r2SCAN meta-GGA predicts that a Ga atom (bonded to 4 O; 3.74 Å from the defect) at an O vacancy (charge 0; the missing O was bonded to 4 In; nearest metals In at 1.8 Å, In at 1.9 Å, In at 1.9 Å, In at 3.6 Å and In at 3.7 Å) in amorphous indium gallium zinc oxide with an atomic ratio of In:Ga:Zn = 5:1:3 (remark: not checked against measurements; a learned potential made the glass; with the core hole its sign may differ) has an initial-state Ga 1s binding-energy shift (relative to its element's mean in the defect-free film) of -0.05 eV and an initial-state Ga 1s binding-energy shift (relative to the same atom without the defect) of -0.16 eV.
r2SCAN meta-GGA predicts that a Ga atom (bonded to 4 O; 2.86 Å from the defect) at an O vacancy holding one H (charge -1; as H on metal; the missing O was bonded to 2 Ga and 1 Zn; nearest metals Ga at 1.6 Å, Zn at 2.0 Å, Ga at 2.9 Å, Zn at 3.0 Å and Zn at 3.3 Å) in amorphous gallium zinc oxide with an atomic Ga:Zn ratio of 1:5 (remark: not checked against measurements; a learned potential made the glass; metals trap two of the electrons, and in HSE06 such forms are almost never as stable as charge +1; without the cell's charged background, about 0.2 eV higher per unit of positive charge; with the core hole its sign may differ) has an initial-state Ga 1s binding-energy shift (relative to its element's mean in the defect-free film) of -0.09 eV and an initial-state Ga 1s binding-energy shift (relative to the same atom without the defect) of -0.11 eV.
r2SCAN meta-GGA gives a Ga atom (bonded to 5 O; 3.42 Å from the defect) at an O vacancy holding two H (charge 0; as two H on metals; the missing O was bonded to 4 Zn; nearest metals Zn at 1.8 Å, Zn at 2.1 Å, Zn at 2.4 Å, Zn at 2.8 Å and Ga at 3.4 Å) in amorphous indium gallium zinc oxide with an atomic ratio of In:Ga:Zn = 1:3:6 (remark: not checked against measurements; a learned potential made the glass; with the core hole its sign may differ) an initial-state Ga 1s binding-energy shift (relative to its element's mean in the defect-free film) of -0.08 eV and an initial-state Ga 1s binding-energy shift (relative to the same atom without the defect) of 0.12 eV.
r2SCAN meta-GGA gives a Ga atom (neighbours O at 1.85, 1.85 and 1.95 Å; H at 1.59 Å; nearest metal Ga at 3.09 Å; 1.59 Å from the defect) at an O vacancy holding two H (charge 0; as two H on metals; the missing O was bonded to 3 Ga; nearest metals Ga at 1.9 Å, Ga at 2.2 Å, Ga at 2.6 Å, Ga at 2.7 Å and Ga at 2.9 Å) in glassy Ga₂O₃ (remark: not checked against measurements; a learned potential made the glass; with the core hole its sign may differ) an initial-state Ga 1s binding-energy shift (relative to its element's mean in the defect-free film) of -0.03 eV and an initial-state Ga 1s binding-energy shift (relative to the same atom without the defect) of -0.09 eV.
r2SCAN meta-GGA predicts that a Ga atom (bonded to 4 O; 3.85 Å from the defect) at interstitial H (charge -1; as H on metal; nearest metals Ga at 1.6 Å, Ga at 2.3 Å, Ga at 2.8 Å, Ga at 2.9 Å and Zn at 3.0 Å) in amorphous gallium zinc oxide with an atomic Ga:Zn ratio of 5:1 (remark: not checked against measurements; a learned potential made the glass; usually not the lowest form at this charge; without the cell's charged background, about 0.2 eV higher per unit of positive charge; with the core hole its sign may differ) has an initial-state Ga 1s binding-energy shift (relative to its element's mean in the defect-free film) of 0.13 eV and an initial-state Ga 1s binding-energy shift (relative to the same atom without the defect) of -0.06 eV.
r2SCAN meta-GGA predicts that a Ga atom (bonded to 5 O; 3.75 Å from the defect) at interstitial H (charge -1; as H on metal; nearest metals Zn at 1.6 Å, Ga at 1.8 Å, In at 3.1 Å, In at 3.3 Å and In at 3.3 Å) in amorphous indium gallium zinc oxide with an atomic ratio of In:Ga:Zn = 3:1:1 (remark: not checked against measurements; a learned potential made the glass; usually not the lowest form at this charge; without the cell's charged background, about 0.2 eV higher per unit of positive charge; with the core hole its sign may differ) has an initial-state Ga 1s binding-energy shift (relative to its element's mean in the defect-free film) of -0.35 eV and an initial-state Ga 1s binding-energy shift (relative to the same atom without the defect) of -0.10 eV.
r2SCAN meta-GGA predicts that a Ga atom (bonded to 5 O; 2.42 Å from the defect) at interstitial H (charge -1; as a hydroxyl; nearest metals In at 2.4 Å, Ga at 2.4 Å, Ga at 2.5 Å, Ga at 2.8 Å and Ga at 3.1 Å) in amorphous In-Ga oxide (In:Ga = 1:1) (remark: not checked against measurements; a learned potential made the glass; it may ionize in a larger cell; metals trap two of the electrons, and in HSE06 such forms are almost never as stable as charge +1; without the cell's charged background, about 0.2 eV higher per unit of positive charge; with the core hole its sign may differ) has an initial-state Ga 1s binding-energy shift (relative to its element's mean in the defect-free film) of 0.01 eV and an initial-state Ga 1s binding-energy shift (relative to the same atom without the defect) of 0.23 eV.
r2SCAN meta-GGA gives a Ga atom (neighbours O at 1.83, 1.83 and 1.84 Å; H at 1.57 Å; nearest metal In at 3.21 Å; 1.58 Å from the defect) at interstitial H (charge -1; as H on metal; nearest metals Ga at 1.6 Å, In at 2.1 Å, In at 2.6 Å, In at 3.2 Å and In at 3.5 Å) in amorphous indium gallium oxide with an atomic In:Ga ratio of 2:1 (remark: not checked against measurements; a learned potential made the glass; usually not the lowest form at this charge; without the cell's charged background, about 0.2 eV higher per unit of positive charge; with the core hole its sign may differ) an initial-state Ga 1s binding-energy shift (relative to its element's mean in the defect-free film) of -0.28 eV and an initial-state Ga 1s binding-energy shift (relative to the same atom without the defect) of -0.20 eV.
r2SCAN meta-GGA gives a Ga atom (bonded to 4 O; 3.46 Å from the defect) at interstitial H (charge +1; as a hydroxyl; nearest metals Ga at 2.5 Å, Ga at 2.5 Å, Ga at 2.8 Å, Ga at 2.8 Å and In at 3.0 Å) in amorphous In-Ga-Zn oxide (In:Ga:Zn = 1:4:1) (remark: not checked against measurements; a learned potential made the glass; without the cell's charged background, about 0.2 eV higher per unit of positive charge; with the core hole its sign may differ) an initial-state Ga 1s binding-energy shift (relative to its element's mean in the defect-free film) of 0.41 eV and an initial-state Ga 1s binding-energy shift (relative to the same atom without the defect) of 0.05 eV.
r2SCAN meta-GGA predicts that a Ga atom (bonded to 5 O; 3.93 Å from the defect) at an O vacancy with one H 2.3 Å away (charge +1; as H on metal; the missing O was bonded to 1 In, 1 Ga and 1 Zn; the metals nearest to the vacant site are In at 2.1 Å, Zn at 2.4 Å, Ga at 3.3 Å, In at 3.5 Å and Zn at 3.7 Å) in low-density non-crystalline InGaZnO₄ (mass density 5.24 g/cm³) (remark: not checked against measurements; a learned potential made the glass; includes a lasting rearrangement of the glass; without the cell's charged background, about 0.2 eV higher per unit of positive charge; with the core hole its sign may differ) has an initial-state Ga 1s binding-energy shift (relative to its element's mean in the defect-free film) of -0.02 eV and an initial-state Ga 1s binding-energy shift (relative to the same atom without the defect) of 0.01 eV.
r2SCAN meta-GGA predicts that a Ga atom (bonded to 4 O; 2.80 Å from the defect) at an O vacancy holding one H (charge -1; as H on metal; the missing O was bonded to 1 Ga and 2 Zn; nearest metals Zn at 1.3 Å, Zn at 2.0 Å, Ga at 2.7 Å, Ga at 3.2 Å and Ga at 3.4 Å) in amorphous gallium zinc oxide with an atomic Ga:Zn ratio of 1:2 (remark: not checked against measurements; a learned potential made the glass; metals trap two of the electrons, and in HSE06 such forms are almost never as stable as charge +1; without the cell's charged background, about 0.2 eV higher per unit of positive charge; with the core hole its sign may differ) has an initial-state Ga 1s binding-energy shift (relative to its element's mean in the defect-free film) of 0.37 eV and an initial-state Ga 1s binding-energy shift (relative to the same atom without the defect) of -0.10 eV.
r2SCAN meta-GGA predicts that a Ga atom (bonded to 4 O; 2.57 Å from the defect) at an O vacancy holding one H (charge +1; as H on metal; the missing O was bonded to 1 In and 2 Ga; nearest metals Ga at 1.6 Å, Ga at 2.8 Å, In at 2.8 Å, In at 2.9 Å and Zn at 3.2 Å) in amorphous indium gallium zinc oxide with an atomic ratio of In:Ga:Zn = 1:2:1 (remark: not checked against measurements; a learned potential made the glass; without the cell's charged background, about 0.2 eV higher per unit of positive charge; with the core hole its sign may differ) has an initial-state Ga 1s binding-energy shift (relative to its element's mean in the defect-free film) of 0.29 eV and an initial-state Ga 1s binding-energy shift (relative to the same atom without the defect) of 0.37 eV.
r2SCAN meta-GGA gives a Ga atom (bonded to 4 O; to 5 O without the defect; 2.27 Å from the defect) at an O vacancy (charge +2; the missing O was bonded to 3 Ga; nearest metals Ga at 1.8 Å, Ga at 2.0 Å, Ga at 2.3 Å, Ga at 2.5 Å and Ga at 3.2 Å) in amorphous indium gallium oxide with an atomic In:Ga ratio of 1:5 (remark: not checked against measurements; a learned potential made the glass; includes a lasting rearrangement of the glass; without the cell's charged background, about 0.2 eV higher per unit of positive charge; with the core hole its sign may differ) an initial-state Ga 1s binding-energy shift (relative to its element's mean in the defect-free film) of -0.03 eV and an initial-state Ga 1s binding-energy shift (relative to the same atom without the defect) of 0.06 eV.
r2SCAN meta-GGA gives a Ga atom (bonded to 5 O; 3.95 Å from the defect) at an O vacancy (charge 0; the missing O was bonded to 2 Ga and 1 Zn; nearest metals Ga at 1.4 Å, Zn at 1.7 Å, Ga at 1.8 Å, Zn at 3.3 Å and Ga at 3.5 Å) in amorphous gallium zinc oxide with an atomic Ga:Zn ratio of 2:1 (remark: not checked against measurements; a learned potential made the glass; with the core hole its sign may differ) an initial-state Ga 1s binding-energy shift (relative to its element's mean in the defect-free film) of -0.24 eV and an initial-state Ga 1s binding-energy shift (relative to the same atom without the defect) of 0.04 eV.
r2SCAN meta-GGA gives a Ga atom (bonded to 4 O; to 5 O without the defect; 2.03 Å from the defect) at an O vacancy (charge 0; the missing O was bonded to 1 In, 2 Ga and 1 Zn; nearest metals In at 1.6 Å, Ga at 2.0 Å, Zn at 2.1 Å, Ga at 2.2 Å and Zn at 3.6 Å) in amorphous indium gallium zinc oxide with an atomic ratio of In:Ga:Zn = 1:3:2 (remark: not checked against measurements; a learned potential made the glass; with the core hole its sign may differ) an initial-state Ga 1s binding-energy shift (relative to its element's mean in the defect-free film) of 0.28 eV and an initial-state Ga 1s binding-energy shift (relative to the same atom without the defect) of 0.27 eV.
r2SCAN meta-GGA gives a Ga atom (bonded to 5 O; 3.52 Å from the defect) at interstitial H (charge -1; as H on metal; nearest metals In at 1.8 Å, Ga at 1.9 Å, Ga at 2.6 Å, In at 2.7 Å and Ga at 3.2 Å) in amorphous indium gallium oxide with an atomic In:Ga ratio of 1:2 (remark: not checked against measurements; a learned potential made the glass; usually not the lowest form at this charge; without the cell's charged background, about 0.2 eV higher per unit of positive charge; with the core hole its sign may differ) an initial-state Ga 1s binding-energy shift (relative to its element's mean in the defect-free film) of -0.20 eV and an initial-state Ga 1s binding-energy shift (relative to the same atom without the defect) of -0.07 eV.